DFT-r2SCAN predicts that rhombohedral Br₁₂NaOsSc₆ (space group R3̄, No. 148) has a bulk modulus B of 22 GPa.